Simulation summary

monoclinic Al₄N₃P (space group Pm, #6), -1.5% (001) biaxial strain by DFT (PBEsol) -> volume per atom 12.3 A^3/atom